First-principles data

With r²SCAN, we obtain for Cd8S2Te5Se (space group #1) a formation energy from the elements of -0.6 eV/atom.
Calculations on RhIn2 (space group #123) with SevenNet-0 (machine-learned potential) yield a formation energy from the elements of -0.4 eV/atom.
With r²SCAN, we obtain for Cr6AlGaN2 (space group Fm-3m) a formation energy from the elements of -0.1 eV/atom.
With GGA-PBEsol, we obtain for AgCd2InSe4 (space group #121) a formation energy from the elements of -0.5 eV/atom.
Calculations on Pt5Sn2 (space group #123) with OFR2 (remark: doubtful: it includes the strain energy of another functional's geometry) yield a formation energy from the elements of -0.4 eV/atom.
Calculations on ordered Si0.5Ge0.5 (space group #194) with rSCAN yield a formation energy from the elements of 0.5 eV/atom.
With GGA-PBEsol, we obtain for ordered Mg0.5Hg0.5Se (space group #156) a formation energy from the elements of -0.7 eV/atom.
Calculations on ordered GaP0.6As0.4 (space group #8) with r²SCAN yield a formation energy from the elements of -0.5 eV/atom.
With RPA@r2SCAN, we obtain for Cu2Ge (space group #225) a formation energy from the elements of 0.2 eV/atom.
With TM, we obtain for SrSiAs2 (space group #122) a formation energy from the elements of -0.7 eV/atom.
With PET-MAD-S 1.6 (machine-learned potential), we obtain for Cs2Nb2TeSSe4 (space group #1) a formation energy from the elements of -1.1 eV/atom.
With DFT-LDA, we obtain for TaAg3 (space group #187) (remark: doubtful: it includes the strain energy of another functional's geometry) a formation energy from the elements of 0.2 eV/atom.
With GGA-PBEsol, we obtain for TiPd5Sb (space group #123) a formation energy from the elements of -0.5 eV/atom.
With r²SCAN, we obtain for ScPb2NbO6 (space group #38) a formation energy from the elements of -2.6 eV/atom.
Calculations on Au2CuPS4 (space group #82) with SCAN+rVV10 yield a formation energy from the elements of -0.1 eV/atom.
With r²SCAN, we obtain for C3Si7 (space group #44) a formation energy from the elements of 0.5 eV/atom.
With r2SCAN+rVV10, we obtain for NiAg2In (space group #139) a formation energy from the elements of 0.1 eV/atom.
Calculations on Li2PbGeTe2SSe (space group #8) with MACE-MPA-0 (machine-learned potential) yield a formation energy from the elements of -0.6 eV/atom.
Calculations on Sr3ZnAl3Si2 (space group #189) with TM yield a formation energy from the elements of -0.3 eV/atom.
With r²SCAN, we obtain for CaAlTaO5 (space group C2/c) a formation energy from the elements of -3.3 eV/atom.
With GGA-PBEsol, we obtain for Tl2AsF5 (space group #107) a formation energy from the elements of -1.9 eV/atom.
With MS1, we obtain for VW2NbSi4 (space group Pmm2) (remark: doubtful: it includes the strain energy of another functional's geometry) a formation energy from the elements of 0.0 eV/atom.
With RPA@r2SCAN, we obtain for Ca2AgAs (space group #225) a formation energy from the elements of -0.7 eV/atom.
Calculations on Sc2GaN3 (space group #59) with GGA-PBEsol yield a formation energy from the elements of -1.4 eV/atom.
Calculations on magnesium orthogermanate (space group #70) with r2SCAN+D3(BJ) yield a formation energy from the elements of -2.5 eV/atom.
With DFT-LDA, we obtain for cesium borohydride (space group #216) a formation energy from the elements of -0.5 eV/atom. Experiment gives CsBH4 (Fm-3m) a formation enthalpy of -264 kJ/mol (298 K).
With MS-B86bl, we obtain for Ti2Ni (space group #139) a formation energy from the elements of -0.3 eV/atom. In experiments on Ti2Ni (Fd-3m), the formation enthalpy is -83.68 kJ/mol, or -0.2891 eV/atom (298 K).
With GGA-PBEsol, we obtain for Sc2Ni2Zn (space group #71) a formation energy from the elements of -0.5 eV/atom.
Calculations on Y2Pt3CuAl2 (space group #156) with DFT-LDA yield a formation energy from the elements of -1.0 eV/atom.
With HSE, we obtain for CsBiF4 (space group P4/mmm) a formation energy from the elements of -2.6 eV/atom.
Calculations on KScZr2O6 (space group #44) with SevenNet-0 (machine-learned potential) yield a formation energy from the elements of -3.1 eV/atom.
Calculations on ZnHgSn2As4 (space group #82) with DFT-LDA yield a formation energy from the elements of -0.1 eV/atom.